Q: What does DFT (r2SCAN) give for HfTi2V2N5 (I4/mmm)?
A: The lattice parameter a is 3.010 angstrom, the c lattice constant is 21.39 angstrom, the density is 7.643 g/cc, the mean NN distance is 2.058 angstrom and the shortest nearest-neighbor distance is 2.032 angstrom.

Q: What does DFT (r2SCAN) give for NiCu3 (P4/mmm)?
A: The lattice parameter a is 2.509 angstrom, the c lattice constant is 7.075 angstrom, the density is 9.296 g/cc, the mean NN distance is 2.488 angstrom and the shortest nearest-neighbor distance is 2.482 angstrom.

Task: estimate the DFT (r2SCAN) result for WRh2 (P21/m).
Answer: lattice parameter a 2.755 angstrom, unit cell dimension b 4.376 angstrom, c lattice constant 7.228 angstrom, density 15.12 g/cc, mean NN distance 2.693 angstrom and mean interatomic distance between tungsten and its 12 nearest neighbouring atoms 2.721 angstrom

Task: estimate the DFT (r2SCAN) result for Nb replacing Ta (NbTa) in Mg3TaPd4 (P4/mmm) (1 in every 4 substituted).
Answer: lattice parameter a 2.954 angstrom, c lattice constant 14.43 angstrom, average of the 12 shortest interatomic distances from the doping site 2.864 angstrom and ΔV/V (per-atom volumes) -0.010 %

Task: estimate the DFT (r2SCAN) result for Sr2CaIr (Pnma).
Answer: lattice parameter a 7.893 angstrom, unit cell dimension b 9.844 angstrom and c lattice constant 6.924 angstrom

Task: estimate the DFT (r2SCAN) result for Ru replacing Ir (RuIr) (site 1 of 2) in Hf2Ir2CoNiAl2 (P-4m2) (1 in every 8 substituted) (remark: doubtful).
Answer: lattice parameter a 4.378 angstrom, c lattice constant 6.182 angstrom, average of the 8 shortest interatomic distances from the doping site 2.664 angstrom and ΔV/V (per-atom volumes) -0.284 %

Q: What does DFT (r2SCAN) give for Ta replacing Nb (Ta_Nb) in Nb2VMo5 (I4/mmm) (x_Ta = 25%)?
A: The lattice parameter a is 6.329 angstrom, the c lattice constant is 6.333 angstrom, the average of the 8 shortest interatomic distances from the doping site is 2.743 angstrom and the ΔV/V (per-atom volumes) is -0.091 %.

Q: What does DFT (r2SCAN) give for Cu substituting for Pd in VPd2Ag (P4/mmm) (1 in 16)?
A: The lattice parameter a is 2.759 angstrom, the c lattice constant is 7.823 angstrom, the average of the 12 shortest interatomic distances from the doping site is 2.736 angstrom and the ΔV/V (per-atom volumes) is -0.611 %.